Simulation summary

Formula & Symmetry & System & Theory & Remark & Result \\
\hline
orthorhombic FeCo3PtNi3 & Pmm2 & - & GGA-PBEsol & - & density of states within about 0.4 eV of the Fermi level 1.138 states/eV per atom; spin polarisation near the Fermi level -52.56 %; largest spin moment on one atom 2.697 μB \\
AlB2-type YB2 & P6/mmm & neutral Y vacancy, 24-atom cell & TPSS & - & density of states within about 0.4 eV of the Fermi level 0.314 states/eV per atom \\
hexagonal CaCoAuAl9 & P-6m2 & neutral aluminum vacancy defect (2-fold site), 24 atoms per supercell & GGA-PBEsol & - & density of states within about 0.4 eV of the Fermi level 0.297 states/eV per atom \\
monoclinic TaNbWSi6 & P2 & gallium-for-silicon substitution (next to 1 Nb, 9 Si, 1 Ta and 3 W), sublattice concentration 1/24 & r²SCAN & - & density of states within about 0.4 eV of the Fermi level 0.286 states/eV per atom \\
bcc Cr & - & - & AM05 & doubtful & density of states within about 0.4 eV of the Fermi level 0.760 states/eV per atom; Drude plasma energy (mean over directions) 7.024 eV; resistivity times mean free path, ρλ (mean over directions) 6.014 10⁻¹⁶ Ω m² \\
hexagonal TaInSe2 & P-6m2 & - & r²SCAN & - & density of states within about 0.4 eV of the Fermi level 0.405 states/eV per atom \\
Ag & - & neutral nitrogen interstitial defect, 27 atoms per supercell & GGA-PBEsol & - & density of states within about 0.4 eV of the Fermi level 0.274 states/eV per atom \\
cubic Sc3TiN4 & Pm-3m & neutral scandium vacancy defect, 32 atoms per supercell & GGA-PBEsol & - & density of states within about 0.4 eV of the Fermi level 0.106 states/eV per atom \\
rhombohedral IrSeTe & R3 & bismuth-for-tellurium substitution (site 2 of 2), sublattice concentration 1/8 & GGA-PBE & doubtful & density of states within about 0.4 eV of the Fermi level 0.632 states/eV per atom \\
orthorhombic IrPtGeSi & Pmc2_1 & - & TPSS & - & density of states within about 0.4 eV of the Fermi level 0.176 states/eV per atom \\
alpha-Ta2C & - & neutral native tantalum interstitial, 27 atoms per supercell & optB88-vdW & - & density of states within about 0.4 eV of the Fermi level 0.331 states/eV per atom \\
hexagonal ordered FeSn0.5Si0.5 & P-6m2 & - & WC & - & density of states within about 0.4 eV of the Fermi level 0.918 states/eV per atom; spin polarisation near the Fermi level -58.91 %; largest spin moment on one atom 1.128 μB \\
trigonal TiMo3C2N2 & P-3m1 & oxygen-for-carbon substitution, dopant: O, 25% & optB88-vdW & - & density of states within about 0.4 eV of the Fermi level 0.415 states/eV per atom \\
tetragonal Pt5ZnP & P4/mmm & - & GGA-PBE & doubtful & density of states within about 0.4 eV of the Fermi level 0.405 states/eV per atom \\
Sr2FeCoO6 & Fm-3m & - & LDA & - & density of states within about 0.4 eV of the Fermi level 0.385 states/eV per atom; spin polarisation near the Fermi level -52.77 %; largest spin moment on one atom 2.440 μB \\
trigonal YAl2Ge2 & P-3m1 & gallium-for-germanium substitution, sublattice concentration 1/12 & LDA & - & density of states within about 0.4 eV of the Fermi level 0.293 states/eV per atom \\
D022 TaAl3 & - & zinc-for-aluminum substitution (site 1 of 2), dopant: Zn, 3.7% & GGA-PBEsol & - & density of states within about 0.4 eV of the Fermi level 0.194 states/eV per atom \\
TaNbAl6 & Cmmm & Hf substituting for Nb, under -0.75% of biaxial strain in the (010) plane ({001} on the underlying tetragonal axes), 1 in 4 & GGA-PBE & - & density of states within about 0.4 eV of the Fermi level 0.193 states/eV per atom \\
orthorhombic Pd3Cu3In2 & Pmm2 & - & r²SCAN & - & density of states within about 0.4 eV of the Fermi level 0.316 states/eV per atom \\
ZrVN2 & P-3m1 & Nb substituting for Zr, under -4.5% of biaxial strain in the (0001) plane (on the ordered crystal's own axes), 1 in 9 & r²SCAN & - & density of states within about 0.4 eV of the Fermi level 0.501 states/eV per atom \\
tetragonal LaRu2Si2 & I4/mmm & neutral silicon antisite on the ruthenium site, 25 atoms per supercell & LDA & - & density of states within about 0.4 eV of the Fermi level 0.580 states/eV per atom \\
trigonal TiMo3Al2C2 & P3m1 & neutral titanium vacancy defect, 32 atoms per supercell & GGA-PBEsol & - & density of states within about 0.4 eV of the Fermi level 0.502 states/eV per atom \\
ZrHfCN & P4/mmm & neutral C vacancy, 32-atom cell & GGA-PBEsol & - & density of states within about 0.4 eV of the Fermi level 0.249 states/eV per atom \\
tetragonal Hf4Ni4AlSn & P4/m & - & r²SCAN & - & density of states within about 0.4 eV of the Fermi level 0.505 states/eV per atom \\
Sn4As3 & R-3m & - & GGA-PBEsol & - & density of states within about 0.4 eV of the Fermi level 0.350 states/eV per atom \\
Sr2TiNbO6 & Fm-3m & neutral Sr vacancy, 30-atom cell & GGA-PBEsol & - & density of states within about 0.4 eV of the Fermi level 0.129 states/eV per atom \\
Ni & - & gold at a substitutional site, sublattice concentration 1/27 & GGA-PBE & - & density of states within about 0.4 eV of the Fermi level 1.474 states/eV per atom; spin polarisation near the Fermi level -67.89 %; net spin moment of the cell 16.54 μB; largest spin moment on one atom 0.660 μB \\
tetragonal ThSbTe & P4/nmm & yttrium-for-thorium substitution, sublattice concentration 1/8 & GGA-PBEsol & - & density of states within about 0.4 eV of the Fermi level 0.481 states/eV per atom \\
trigonal Si2CGe & P3m1 & neutral germanium vacancy defect, 36 atoms per supercell & GGA-PBE & - & density of states within about 0.4 eV of the Fermi level 0.179 states/eV per atom \\
orthorhombic VWMoSi6 & Fmm2 & neutral silicon vacancy defect (next to 1 Mo, 5 Si, 3 V and 1 W), 27 atoms per supercell & GGA-PBE & doubtful: the average over energy may be far from the value at the Fermi level itself, and can even change the other way & density of states within about 0.4 eV of the Fermi level 0.463 states/eV per atom \\
monoclinic Sn4Ge2PbSi & Pm & - & r2SCAN+rVV10 & - & density of states within about 0.4 eV of the Fermi level 0.180 states/eV per atom \\
orthorhombic NbMoSe4 & Pmma & - & GGA-PBE & doubtful & density of states within about 0.4 eV of the Fermi level 0.515 states/eV per atom \\